Calculated properties

DFT-r2SCAN run on Ca₄LuO(BO₃)₃ in Cm, no. 8, at T = 300 K finished: four-phonon percentage of the total scattering rate of heat-carrying phonons = 22, percentage of κ_lat carried by phonon coherences = 26
HSE06 + spin-orbit coupling run on Sr₂CaTe₃ in P3̄m1, no. 164 finished: 900 K intrinsic carrier concentration = 1.6e+14 per cm³
DFT-HSE06 run on CsCdP3O9 in Pnma, O vacancy, site 4c at 0.36 0.25 0.57 (remark: further charges may be stable) finished: E(2+/0) - E_VBM = 2.25 eV, E_CBM - E(2+/0) = 4.17 eV
r²SCAN + spin-orbit coupling run on Ti₂Ni₉Pd in P4/mmm, no. 123 finished: magnetocrystalline anisotropy energy per unit volume = 0.27 MJ/m³, anisotropy energy E_ani = 0.046 meV per magnetic atom
r²SCAN+rVV10 with HSE06 band edges run on BaZnOS (010)/Si₃Ge (110) [diamond structure (100)] heterostructure finished: valence-band edge of BaZnOS above that of Si₃Ge = -1.39 eV, conduction-band edge of BaZnOS above that of Si₃Ge = 1.16 eV
DFT-r2SCAN run on La6RuRh2Pt in R3 finished: principal EFG component Vzz at the Pt site = -14.6 ×10²¹ V/m², ηQ(Pt) = 0.00
r²SCAN with HSE06 band edges run on BaLa2O4 in Fd-3m, N on O's site, in the growth that favours it most finished: defect formation energy at mid-gap = 1.56 eV
DFT-r2SCAN run on LiZn(CO₃)(OH) in Pmn2₁, no. 31, at T = 300 K finished: lattice thermal conductivity = 6.6 W m⁻¹ K⁻¹, lattice thermal conductivity without isotope scattering = 6.8 W m⁻¹ K⁻¹, lattice thermal conductivity at a grain size of 100 nm = 5.0 W m⁻¹ K⁻¹, lattice contribution to the thermal diffusivity = 2.8 mm²/s, Cv-weighted anharmonic phonon linewidth as % of frequency = 2.2